Simulation summary

| Compound | Theory | Remark | Bond dissociation energy at 0 K [eV] |
|---|---|---|---|
| the gas-phase dissociation Mo(NtBu)Cl → Mo(NtBu) + Cl | r2SCAN-D4//ωB97X-D3(BJ) | not checked against measurements; a ground state's spin is unsure | 5.46 |
| the gas-phase dissociation BF2Cl → BF2 + Cl | PBE0-D3(BJ)//ωB97X-D3(BJ) | not checked against measurements | 5.16 |
| removal of one oxygen atom from an isolated ReO2Br molecule to leave ReOBr | r2SCAN-D4//ωB97X-D3(BJ) | not checked against measurements | 7.03 |
| gas-phase dissociation HfPhCl3 → HfCl3 + Ph | B2GP-PLYP-D3(BJ)//ωB97X-D3(BJ) | not checked against measurements | 3.99 |